DFT results

According to r²SCAN+rVV10, a single Mo adatom on Cu(100) with Mg in a quarter of its top layer (remark: the adatom is metastable, as it's lower once it enters or rearranges the surface; the added element's arrangement is assumed) has an energy change on exchange with a surface atom of -0.810 eV.